Simulation summary

With r2SCAN on HSE06 geometries, we obtain for a Ge–O defect pair (Ge_Y–O_i) in bixbyite yttrium(III) oxide (charge 0, spin 1/2, on the Y site with 6 O at a mean 2.28 Å, about C1 symmetry, nucleus: Y with 7 O at 2.18 to 2.61 Å, 2.18 Å from the atom with the most spin) (remark: this charge is never the stable one; the isotropic part lacks core polarization) an isotropic hyperfine constant a of yttrium-89 of 2.52 MHz and an Y-89 axial HFCC b (A∥ = a_iso + 2b) of -0.45 MHz.